First-principles data

Q: What does HSE06 hybrid DFT give for the (10-10) surface of Hf2TlC [P63/mmc] (5.7 Å film)?
A: The work function Φ is 3.9 eV.

Task: estimate the HSE06 hybrid DFT result for the (100) surface of MnNi2Cu [I4/mmm] (5.4 Å film).
Answer: work function Φ 4.3 eV

Task: estimate the WC result for the (110) surface of AgCu2Zn3 [P4/mmm] (6.0 Å film).
Answer: work function Φ 4.5 eV

Q: What does r2SCAN meta-GGA give for the (110) facet of Ba2LaAu [P4mm, tetragonal] (5.5 Å thick film)?
A: The work function Φ is 2.3 eV.

Q: What does AM05 give for the (10-10) facet of PtCu4Ga [P-3m1, trigonal] (7.2 Å thick film)?
A: The work function Φ is 4.8 eV.

Q: What does HSE06 hybrid DFT give for the (11-20) facet of Mn4GaC2As [P-6m2, hexagonal] (5.8 Å thick film) (remark: doubtful)?
A: The work function Φ is 4.4 eV.

Task: estimate the r²SCAN+SOC result for the (100) facet of ZrTiN [Pmmn, orthorhombic] (9.5 Å thick film).
Answer: work function Φ 2.9 eV

Q: What does r2SCAN meta-GGA give for the (001) facet of Zr2RhNi6 [C2/m, monoclinic] (18.0 Å thick film)?
A: The work function Φ is 4.8 eV.

Q: What does r²SCAN+D3(BJ)-ATM give for the (0001) surface of Mg3YSc3 [P63/m] (5.2 Å film)?
A: The work function Φ is 3.6 eV.

Q: What does HSE06 hybrid DFT give for a film with its surfaces parallel to the (010) planes of ordered InP0.4Sb0.6 (slab thickness of about 9 Å, indexed in the ordered cell, In atoms nearest the surface replaced with Ga)?
A: The work function Φ is 4.6 eV.

Q: What does r2SCAN meta-GGA give for the (010) facet of Ti2NbB4 [Immm, orthorhombic] (8.1 Å thick film)?
A: The work function Φ is 4.5 eV.

Q: What does r²SCAN+SOC give for the (11-20) facet of ZrTa3Al2C2 [P3m1, trigonal] (6.2 Å thick film)?
A: The work function Φ is 3.5 eV.